First-principles data

Calculations on a BaFeO6I(11-20) slab (P312) (7.9 Å film) with r2SCAN+rVV10 (remark: not the ground state) yield an ionization energy of 6.2 eV.